Simulation summary

r2SCAN run on Ir2K3O9Y [P63/mmc, hexagonal] finished: magnetic moment per atom = 0.00 μB per atom
r2SCAN+rVV10 run on BaAlC3 [P6/mmm] finished: magnetic moment per atom = 0.00 μB per atom
r2SCAN run on Tl2O3 [Pnma] finished: magnetic moment per atom = 0.00 μB per atom
r2SCAN+rVV10 run on perovskite CaMnO3 [Pnma, orthorhombic] finished: magnetic moment per atom = 0.00 μB per atom
PBE run on B12Ta5W2 [Immm, orthorhombic] finished: magnetic moment per atom = 0.00 μB per atom
r2SCAN run on KPbF3 [R3c] finished: magnetic moment per atom = 0.00 μB per atom
r2SCAN run on Cs2GaGdO4 [P21, monoclinic] (remark: the magnetic order is undecided) finished: magnetic moment per atom = 0.88 μB per atom
r2SCAN+U+rVV10 run on CsTiCl4 [Cmcm] finished: magnetic moment per atom = 0.00 μB per atom
r2SCAN+U run on BaCo2O4 [C2, monoclinic] finished: magnetic moment per atom = 0.00 μB per atom
r2SCAN+D4 run on Hg3F2 [Cmce] finished: magnetic moment per atom = 0.00 μB per atom
r2SCAN run on Rb2SrS2 [Ibam] finished: magnetic moment per atom = 0.00 μB per atom
HSE06 run on Hg2O4Si [I-42d, tetragonal] finished: magnetic moment per atom = 0.00 μB per atom